Calculated properties

With LC-ωPBE-D3(BJ)/SMD//B3LYP-D4, we obtain for aqueous-phase Si–C bond cleavage by H2O in SiF3-CH2SiH3 (SiC or SiCO cluster model) (associative pathway in pure water, 3 extra explicit H2O) (remark: this method missed its lab check) a largest free energy barrier at 25 °C measured from the reactants or any preceding minimum of 147.8 kJ mol⁻¹ and a common logarithm of the transition-state theory (TST) rate per bond per second in pure water at 25 °C of -13.1.